Simulation summary

In2GaP2As in Imm2
functional: HSE06
computed direct band gap: 1.272 eV

Sb₂SSeI₂ in Pmn2₁, No. 31, +2.4% uniaxial strain along [010]
functional: PBE+D4
computed direct band gap: 1.496 eV

AlInGa2O6 in R3
functional: PBE
computed direct band gap: 2.930 eV

TaPbSbO₆ in F4̄3m, No. 216
functional: LDA+U
computed direct band gap: 3.043 eV